Calculated properties

The recoil ejection of Si(NH2) from the surface of structurally rearranged amorphous Si<sub>3</sub>N<sub>4</sub> surface bearing NH<sub>2</sub> and NH groups (T = 0 K, supercell area 1.16 nm², one trajectory following a 15.18 eV outward normal recoil of the whole Si(NH<sub>2</sub>) species, with its Si atom 2.25 Å deeper than the topmost atom and 3 Si–N bonds to the surface) was studied in r²SCAN molecular dynamics (remark: a learned potential made the glass), where its rise of the Si(NH2) (at 132.42 fs) equals 3.51 Å and its rise of the Si(NH2) (at 186.79 fs) equals 4.01 Å.